First-principles data

Within MS-PBEl, Sb at the Se position (Sb_{Se}) (site 4 of 6) in CaAsSe3 (space group P1) (sublattice concentration 1/18) (remark: doubtful: it includes the strain energy of another functional's geometry) is found to have a substitution energy E_sub of 1.5 eV.
Within PBEsol, CsRb2Ag3Bi2 (space group R-3m) is found to have a second-order elastic constant C33 of 31.81 GPa, a second-order elastic constant C44 of 11.28 GPa, a Poisson's ratio (Voigt–Reuss–Hill average) of 0.282, a longitudinal sound speed in the polycrystalline material of 2.202 km s⁻¹, an aggregate shear-wave velocity VS of 1.214 km s⁻¹ and a Debye temperature ΘD from the average sound velocity of 123.8 K.
ScAu8Ga2 (space group C2/m) was studied in r²SCAN, where its electronic DOS in a window of about ±0.4 eV centered on the Fermi energy equals 0.280 states/eV per atom.
Sr substituting for V in VPt3 (space group Pm-3m) (1 in 8) was studied in PBEsol, where its electronic DOS in a window of about ±0.4 eV centered on the Fermi energy equals 0.951 states/eV per atom, its spin polarisation near the Fermi level equals 58.52 % and its maximum local spin moment equals 1.400 μB.
The (0 1 0) surface of silver(I) selenide (Ag2Se) (space group Pnma) (4.8 Å thin film) was studied in r²SCAN, where its average nearest-neighbor distance ⟨dNN⟩ equals 2.515 Å, its geometric slab thickness excluding atomic radii equals 3.967 Å and its separation of the closest pair of atoms equals 2.502 Å.
a (0 1 0)-oriented CrFe2Rh3 surface (space group Cmmm) (16.8 Å thin film) was studied in PBEsol (remark: doubtful), where its electronic DOS in a window of about ±0.2 eV centered on the Fermi energy equals 1.155 states/eV per atom, its spin polarisation near the Fermi level equals -21.72 % and its maximum local spin moment equals 3.112 μB.
CaCuBi (space group Pnma) was studied in PBEsol, where its Voigt–Reuss–Hill shear modulus equals 30.75 GPa, its Hill-averaged Young's modulus equals 77.80 GPa, its Poisson's ratio (Voigt–Reuss–Hill average) equals 0.265, its longitudinal sound speed in the polycrystalline material equals 3.578 km s⁻¹, its aggregate shear-wave velocity VS equals 2.023 km s⁻¹ and its Debye temperature ΘD from the average sound velocity equals 235.4 K.
Within PBEsol, the (100) surface of Nb3Ge2 (space group P4/mbm) (6.8 Å film) is found to have a surface energy of 2.4 J m⁻².
kusachiite (copper bismuthate) was studied in N12 (remark: not the ground state), where its maximum local spin moment equals 0.496 μB. When it is measured, the ordered moment is 0.63 μB (for Cu, very low temperature).
The (10-11) surface of tristrontium dibismuthide (Sr3Bi2) (space group R-3c) (10.4 Å thin film) was studied in PBEsol, where its surface energy equals 0.5 J m⁻².
Within optPBE-vdW, the neutral Zn vacancy (V_{Zn}) (6-fold site) in Zn13Al2 (space group R-3m) (Al-rich case, periodic cell with 30 atoms) (remark: doubtful: it includes the strain energy of another functional's geometry) is found to have a formation enthalpy of 0.6 eV.
Si substituting for Al in RuCu3Al4 (space group P4/mmm) (1 in 16) was studied in r²SCAN, where its substitution energy E_sub equals 0.9 eV.
Within r²SCAN+D3(BJ), a (1 1 0)-oriented ordered Mg0.5Hg0.5Te surface (space group I-42d) (9.1 Å thin film) is found to have a calculated bandgap energy of 1.9 eV.
Within PBEsol, a (1 1 0)-oriented half-Heusler TmPtSb surface (4.6 Å thin film) is found to have a calculated bandgap energy of 0.0 eV.
Within PBEsol, TiMnFeAl (space group F-43m) is found to have a compression modulus of 189 GPa.
Within LDA, a (1 1 0)-oriented Au8Ag surface (space group I4/mmm) (6.1 Å thin film) is found to have a vacuum work function of 5.1 eV.
Zn at the Zr position (Zn_{Zr}) in Zr3O (space group P6_322) (sublattice concentration 1/18) was studied in TM, where its electronic DOS in a window of about ±0.4 eV centered on the Fermi energy equals 0.676 states/eV per atom.
Te substituting for S (site 3 of 4) in In5S7 (space group C2/m) (1 in 21) was studied in MS1 (remark: doubtful: it includes the strain energy of another functional's geometry), where its substitution energy E_sub equals 0.8 eV.
Within PBEsol0, Si at the N position (Si_{N}) (site 4 of 5) in ordered Sc0.75Ga0.25N (space group Pmmm) (doped with 12.5% silicon) is found to have a calculated HOMO-LUMO gap of 0.000 eV.
Within HSE06, Ag at the Rh position (Ag_{Rh}) in Ca2Rh3Pt (space group R-3m) (sublattice concentration 1/12) is found to have an electronic DOS in a window of about ±0.4 eV centered on the Fermi energy of 0.417 states/eV per atom.
Within AM05, W at the Nb position (W_{Nb}) (14-fold site) in Nb8N (space group P4_2/mnm) (sublattice concentration 1/32) is found to have an electronic DOS in a window of about ±0.4 eV centered on the Fermi energy of 0.855 states/eV per atom.
B3P2N (space group Cmcm) was studied in GFN1-xTB (tight binding) (remark: doubtful: the gap is so narrow that the bands may be crossed or inverted), where its calculated bandgap energy equals 0.1 eV.
The (100) surface of TiRh5 (space group Cmmm) (3.8 Å film) was studied in r²SCAN+D3(BJ), where its surface energy equals 3.1 J m⁻².
The neutral Ag vacancy (V_{Ag}) in K3Ag2F7 (space group Ccce) (24 atoms/cell) was studied in HSE06, where its electronic DOS in a window of about ±0.4 eV centered on the Fermi energy equals 0.119 states/eV per atom.